Simulation summary

HSEsol gives a 2D sheet of ScSb3SeTe5 (remark: doubtful) an ionization potential (IP) of 5.5 eV.

MS2 predicts that a sheet of MoSSe (remark: doubtful) has an ionization potential (IP) of 5.4 eV.